* Pd3PtGe2Si2 (Cm): MACE-MPA-0 (machine-learned potential) formation energy -0.52 eV per atom
* tetragonal TaS4 (P4/mcc): DFT-r2SCAN formation energy -0.63 eV per atom
* Pb2Si2GeC3 (Fmm2): optB88-vdW (remark: doubtful: it includes the strain energy of another functional's geometry) formation energy 0.73 eV per atom
* monoclinic GaAlP2 (Pm): MACE-MPA-0 (machine-learned potential) formation energy -0.53 eV per atom
* monoclinic HfGeZrTiO8 (P2): revTPSS (remark: doubtful: it includes the strain energy of another functional's geometry) formation energy -2.84 eV per atom
* rhombohedral HfZrN2I2 (R3m), two-dimensional structure, 1L: PBE+D3(BJ) formation energy -1.59 eV per atom
* TiVO4 (I-4m2): DFT-PBE formation energy -2.62 eV per atom
* triclinic Cs4Na3LiSi2O8 (P1): DFT-PBE formation energy -2.04 eV per atom
* Cr12CdHgGe2 (Fm-3): PET-OMat-S (machine-learned potential) formation energy 0.26 eV per atom
* Cs4RbCa2As3 (I4/mmm): PET-MAD-S 1.6+D3(BJ) (machine-learned potential) formation energy -0.73 eV per atom
* rhombohedral Hf5Al2C3 (R-3m): DFT-PBE formation energy -0.81 eV per atom
* tetragonal CaCd3Si (P4/nmm): DFT-PBE (remark: doubtful: it includes the strain energy of another functional's geometry) formation energy -0.09 eV per atom
* tetragonal MgCuO2 (I4_1/amd): SevenNet-0 (machine-learned potential) formation energy -1.60 eV per atom
* LaTiO3 (R-3c): WC formation energy -3.45 eV per atom
* orthorhombic In4PAs3 (Amm2): SevenNet-l3i5 (machine-learned potential) formation energy -0.24 eV per atom
* PrNi2B2C (I4/mmm): SevenNet-l3i5 (machine-learned potential) formation energy -0.47 eV per atom